Simulation summary

formula	space group	system	method	remark	net moment [μB/atom]
LaCuF6	R-3, no. 148	-	MVS	-	0.25
Fe5CoNi2	I4/mmm, no. 139	(001) biaxial strain, ε_∥ = +2%, ε_⊥ = 0	r²SCAN	-	2.13
UNi4Sn	F-43m, no. 216	-	PBEsol+SOC	doubtful	0.00
BaSrFeSbO6	F-43m, no. 216	-	PBEsol+SOC	-	0.50
NbCrP	P-62m, no. 189	-	r²SCAN	-	0.00
FePt2Zn	Pmmm, no. 47	ferromagnetic alignment	r²SCAN	-	0.95
Ba2FePtO6	Fm-3m, no. 225	-	PBEsol+SOC	-	0.53
Co2PdFe9	P4/mmm, no. 123	-	vdW-DF2	-	2.14